Compound & Symmetry & Case & Theory & Remark & Result \\
\hline
Bi$_{3}$InSe$_{6}$ & Cm & Hf-on-Bi substitution (site 1 of 3), site fraction 1/9 & r2SCAN-L & doubtful: it includes the strain energy of another functional's geometry & substitution energy -2.2 eV \\
Pb$_{7}$SnS$_{6}$Se$_{2}$ & P$\bar{1}$ & - & DFT-HSE06 & - & unit cell dimension a 4.245 Å; unit cell dimension b 7.348 Å; unit cell dimension c 14.70 Å \\
YRhPt & C2/m & Ni-on-Rh substitution, site fraction 1/12 & DFT-HSE06 & - & density of states within about 0.4 eV of the Fermi energy 0.599 states/eV per atom \\
Mg$_{2}$ScCu & P4mm & - & DFT-PBEsol & - & formation enthalpy -0.1 eV/atom \\
ScGe2TaO8 & I-4m2 & neutral H interstitial, 24-atom cell & B1WC & - & calculated largest energy gap near the Fermi level 4.040 eV; calculated energy gap between occupied and unoccupied states 0.748 eV; net magnetic moment of the simulation cell (spin only) 0.998 μB \\
Sr$_{2}$ZrTaO$_{6}$ & P$\bar{1}$ & - & DFT-r2SCAN & - & unit cell dimension a 5.746 Å; unit cell dimension b 5.749 Å; unit cell dimension c 5.758 Å \\
Hf$_{5}$Ti$_{3}$Zn$_{2}$ & Amm2 & - & PET-MAD-S 1.6 (machine-learned potential) & - & average volume per atom 19 Å³ per atom \\
Nb$_{3}$SiN & Cmcm & (110) surface, 9.4 Å thin film & PBEsol+DMFT & - & calculated E$_{g}$ 0.0 eV \\
Ni$_{2}$AuInSb & P3m1 & (11$\bar{2}$0) surface, 8.5 Å thin film & DFT-HSE06 & - & calculated E$_{g}$ 0.0 eV \\
Co$_{4}$Pt$_{2}$Cu & R$\bar{3}$m & - & DFT-PBEsol & - & lowest zone-center optical phonon frequency (negative if imaginary) 46.26 1/cm \\
double perovskite Sr$_{2}$CoTeO$_{6}$ & - & Cr-on-Co substitution, site fraction 1/4 & r2SCAN+rVV10 & - & net magnetic moment of the simulation cell (spin only) 11.07 μB; largest on-site spin moment 2.539 μB \\
Sc3As2S & - & (10-10) film, about 10 Å thick ({211} on the underlying cubic axes), with In for the outermost Sc & DFT-PBEsol & - & ⟨d$_{NN}$⟩ 2.631 Å; thickness between the outermost atoms 9.411 Å; nearest-neighbour separation between a substitutional atom and the host film 2.817 Å \\
HfZrMoN3 & P63mc & - & DFT-PBEsol & - & density of states within about 0.4 eV of the Fermi energy 0.455 states/eV per atom \\
ScZn2 & P6/mmm & (11-20) surface, 8.6 Å film & r2SCAN+rVV10 & - & E$_{vac}$ − E$_{F}$ 4.4 eV \\
Hf$_{5}$ZrAlAs$_{2}$ & Amm2 & - & LAK & - & density of states within about 0.4 eV of the Fermi energy 0.317 states/eV per atom \\
TiW & Cmme & (010) surface, 4.5 Å thin film & PET-OMat-S (machine-learned potential) & - & E$_{surf}$ 2.3 J/m² \\